Compound  Space group  System  Functional  Result
Sr2CaSi2  Immm, No. 71  -  r2SCAN meta-GGA  plasma frequency 1.32 eV; rms Fermi velocity 3.94 ×10⁵ m/s; resistivity times mean free path 119 ×10⁻¹⁶ Ω m²; lowest plasma frequency 0.82 eV; highest plasma frequency 1.70 eV; resistivity times mean free path along best axis 69.5 ×10⁻¹⁶ Ω m²
ordered CuIn0.5Al0.5SeS  P1, No. 1  -  r2SCAN shifted to the HSE06 gap  refractive index at long wavelengths 2.61; electronic permittivity 6.81; refractive index at 589 nm 2.90; birefringence at long wavelengths 0.048; birefringence at 589 nm 0.042; onset of direct absorption at 1 per μm 1.80 eV
Rb2Na4Be2O5  P42/mnm  -  r2SCAN meta-GGA  nearest neighbours (Be–O) 1.56 Å; nearest neighbours (Na–O) 2.23 Å; nearest neighbours (Rb–O) 2.72 Å
Zr2IrSi2  P4/mbm, No. 127  Mössbauer hyperfine parameters of 193Ir  r2SCAN meta-GGA  isomer shift against Ir metal (Ir) 0.00 mm/s
KY2MnO5  Immm  -  r2SCAN+U  electron mass (along a) 0.42 m_e; electron mass (along c) 2.4 m_e; electron mass (along b) 7.9 m_e
K2Sc2ZrSe6  C2/m, No. 12  -  r2SCAN+rVV10  electron mass (along b) 0.56 m_e; electron mass (along a) 0.58 m_e; electron mass (normal to the ab plane) 1.9 m_e
K3NaNp2Se6  C2/m  -  r2SCAN+rVV10  electron density of states mass 16 m_e; effective density of conduction states at 300 K 1.6e+21 per cm³; distance to the next conduction band of its spin 0.08 eV; hole mass 8.4 m_e; hole density of states mass 4.2 m_e; effective density of valence states at 300 K 2.2e+20 per cm³
GeTaTe6  C2/m, No. 12  -  r2SCAN+rVV10  nearest neighbours (Ge–Te) 2.69 Å; nearest neighbours (Ge–Ta) 2.71 Å; nearest neighbours (Ta–Te) 2.86 Å; nearest neighbours (Te–Te) 2.93 Å
CoNiPt2  P4/mmm, No. 123  -  r2SCAN meta-GGA  colour CIELAB (L*) 84; colour CIELAB (a*) -1; colour CIELAB (b*) 1; colour CIELAB (C*) 1
C13H21BrN2O  P-1, No. 2  -  r2SCAN+rVV10  volume 8.9 Å³ per atom
Rb4OICl  Cmcm  -  r2SCAN+rVV10  nearest neighbours (Rb–O) 2.65 Å; nearest neighbours (Rb–Cl) 3.55 Å; nearest neighbours (Rb–I) 3.56 Å
Ba3Sn13  Amm2, No. 38  -  r2SCAN meta-GGA  volume 31.9 Å³ per atom
BaCo4Sn6  I-42m  -  r2SCAN meta-GGA  nearest neighbours (Co–Sn) 2.53 Å; nearest neighbours (Ba–Sn) 3.36 Å
SrVF6  P-1, No. 2  -  r2SCAN+U  elastic constant (C45) 6.6 GPa; elastic constant (C46) 9.1 GPa; elastic constant (C56) 7.9 GPa
ordered Hf0.5Zr0.5As  P63mc, No. 186  -  r2SCAN meta-GGA  interband ε2 (3 eV) 10; interband ε2 (5 eV) 10
HfV2Mn3  P4/mmm, No. 123  -  r2SCAN meta-GGA  elastic constant (C11) 174 GPa; elastic constant (C12) 29.4 GPa; elastic constant (C13) 49.9 GPa; elastic constant (C33) 181 GPa; elastic constant (C44) 73.2 GPa; elastic constant (C66) 62.3 GPa